Calculated properties

Within harmonic transition-state theory on optB88-vdW//rev-vdW-DF2, the reaction Ru(C6H6)(chd)* → Ru(chd)* + C6H6* on Ru(10-15) precovered with 1.2 chd per nm² (1.69 nm² cell, chd: 1,3-cyclohexadiene) (remark: the same calculation in rev-vdW-DF2 missed its lab check on clean surfaces' barriers; DFT didn't follow the whole path; may be too fast, as any rise to the separated fragments isn't counted) is found to have a log10(reaction probability per collision from the gas) at 300 °C, site blocking by the layer ignored of 0.0.
Within r²SCAN, In migration by the vacancy mechanism in TaN (P-6m2) (on N's site, paired with a vacancy of N, rich limits set by the pure elements or spontaneous vacancies, ignoring other compounds) (remark: this method missed its lab check; may not be converged with the cell's size; a structure wasn't relaxed in its final electronic state; diffusion in real samples may be far faster) is found to have a Ta-rich activation energy for diffusion via equilibrium vacancies of 5.78 eV and a N-rich activation energy for diffusion via equilibrium vacancies of 8.43 eV.
Within HSE06 on r²SCAN geometries, an O atom (bonded to 4 In; 3.98 Å from the defect) at interstitial H (charge -1; as a hydroxyl; nearest metals Zn at 2.4 Å, In at 2.6 Å, In at 2.7 Å, Zn at 2.8 Å and In at 2.9 Å) in amorphous oxide of In and Zn in the atomic ratio 2:1 (remark: such values missed their lab check; a learned potential made the glass; it may ionize in a larger cell; metals trap two of the electrons, and in HSE06 such forms are almost never as stable as charge +1; includes a lasting rearrangement of the glass) is found to have a C_Q (e²qQ/h) of ¹⁷O of 2.34 MHz.
An O atom (bonded to 2 Ga and 2 Zn; 2.29 Å from the defect) at an O vacancy (charge +2; the missing O was bonded to 2 Ga and 2 Zn; nearest metals Ga at 2.1 Å, Zn at 2.2 Å, Zn at 2.4 Å, Ga at 2.4 Å and Zn at 3.2 Å) in amorphous In-Ga-Zn oxide (In:Ga:Zn = 2:1:3) was studied in LAK on r²SCAN geometries (remark: such values missed their lab check; a learned potential made the glass), where its C_Q (e²qQ/h) of ¹⁷O equals -3.23 MHz.
Within r²SCAN, an O atom (neighbours In at 2.17 Å (which has 5 O), In at 2.27 Å (5 O), In at 2.28 Å (6 O), In at 2.39 Å (5 O); 2.44 Å from the defect) at interstitial H (charge -1; as H on metal; nearest metals In at 1.8 Å, In at 2.1 Å, In at 2.8 Å, In at 2.9 Å and In at 3.5 Å) in amorphous oxide of In and Ga in the atomic ratio 3:1 (remark: not checked against measurements; a learned potential made the glass; usually not the lowest form at this charge; without the cell's charged background, about 0.2 eV higher per unit of positive charge; with the core hole its sign may differ) is found to have an initial-state oxygen 1s core-electron binding energy minus its mean value in the film without defects of 0.04 eV and an O 1s binding energy shift without final-state effects, relative to the same atom in the absence of the defect of -0.23 eV.
An O atom (bonded to 3 Ga; 2.75 Å from the defect) at an O vacancy holding two H (charge +2; as one H on metal and a hydroxyl; the missing O was bonded to 3 Ga; nearest metals Ga at 1.8 Å, Ga at 1.9 Å, Ga at 2.3 Å, Ga at 3.0 Å and Ga at 3.7 Å) in am-Ga2O3 was studied in r²SCAN (remark: such values missed their lab check; a learned potential made the glass), where its C_Q (e²qQ/h) of ¹⁷O equals 4.86 MHz and its η_Q equals 0.60.
Within r²SCAN, magnesium substituting for aluminum (MgAl) in Ta2AlC (#194) is found to have a magnetic moment on the Mg atom of 0 μB, a relaxation volume ΔV_rel of 3.7 Å3, a shortest magnesium-tantalum distance of 2.88 angstrom and a shortest magnesium-aluminum distance of 3.05 angstrom.
MoBr4 adsorbed on Mo(110) with a precoverage of 10.7 CO nm⁻² (in-plane cell area 1.12 nm²) was studied in rev-vdW-DF2 (remark: a rough estimate, and no saddle; the path's top lies elsewhere), where its barrier to passage of the molecule through the surface layer, measured from the gas phase equals 0.69 eV.